Calculated properties

lanthanum niobate (LaNbO$_{4}$) (P2/c), hole carriers by r²SCAN + spin-orbit coupling => maximum power factor divided by relaxation time at 300 K 12 ×10¹⁰ W/(m K² s), maximum power factor divided by relaxation time at 600 K 25 ×10¹⁰ W/(m K² s), maximum power factor divided by relaxation time at 900 K 31 ×10¹⁰ W/(m K² s)